| Crystal | Case | Theory | Remark | Result |
|---|---|---|---|---|
| bare Rh(111) | Cl atom (bonded to Nb, and to Rh of the surface; one of 2 alike) of intact adsorbed NbCl5, coverage 1.01 per nm² | PBEsol ΔSCF on r2SCAN+rVV10 geometries | not checked against measurements; at best metastable, as a reacted form is lower | core-level Cl 2p3/2 binding-energy shift (relative to Cl bonded to Nb in gaseous NbCl5, 2.27 Å from its heavy neighbour, after adding the adsorbate-free surface's work function) -2.18 eV |
| clean Ru(0001) surface | Cl atom (in Cl3Hf; bonded to Hf) of the adsorbed product of the step HfCl4 → HfCl3* + Cl*, at a coverage of 0.99/nm² | RPBE ΔSCF on r2SCAN+rVV10 geometries | not checked against measurements; the product may have lower forms | core-level Cl 2p3/2 binding-energy shift (relative to Cl bonded to Hf in gaseous HfCl4, after adding the adsorbate-free surface's work function) -2.41 eV |